## Sc5InN6 [R32]
PBE results
bulk modulus: 155 GPa

## MgCl2 [I-42d]
MACE-MPA-0 (machine-learned potential) results
bulk modulus: 6 GPa

## VAu7 [Fm-3m]
PET-OMat-S (machine-learned potential) results
bulk modulus: 131 GPa

## Pb9Si [R3m]
PET-OMAD-S (machine-learned potential) results
bulk modulus: 31 GPa